At the derived from Boltzmann transport at a constant relaxation time (r2SCAN's bands fitted to HSE06's, with spin-orbit coupling), and from Boltzmann transport with scattering in proportion to the density of states (r2SCAN's bands fitted to HSE06's, with spin-orbit coupling) level, stannite-type Cu2ZnGeTe4 (temperature: 300, bands: hse06) shows a Seebeck coefficient without doping at 300 K on which both models agree of -99 μV/K. According to derived from Boltzmann transport at a constant relaxation time (r2SCAN's bands fitted to HSE06's, with spin-orbit coupling), and from Boltzmann transport with scattering in proportion to the density of states (r2SCAN's bands fitted to HSE06's, with spin-orbit coupling), ordered ScSe0.5S0.5 (space group R3m, #160) has a Seebeck coefficient without doping at 300 K on which both models agree of -7 μV/K.